Within r2SCAN+rVV10, cubic V3Sn(100) grown on orthorhombic Ca2Ge(001) is found to have a minimum atom–atom distance between film and substrate of 2.42 Å and an interface dipole barrier of 0.93 eV.

Within r2SCAN+rVV10 with HSE06 band edges, the cubic LaMg2(100)/orthorhombic BaGeO3(001) interface (remark: this method failed a lab check: a barrier's change between two metals on one substrate) is found to have a Schottky barrier Φn of 0.26 eV and a Schottky barrier Φp of 5.24 eV.